Calculated properties

- gas-phase ion-pair formation e⁻ + SiH2(OtBu) → SiH2⁻ + OtBu⁺ (rearranged) + e⁻: CCSD(T)//ωB97X-D3(BJ) (remark: not checked against measurements) thermochemical threshold E$_{th}$(0 K) 8.65 eV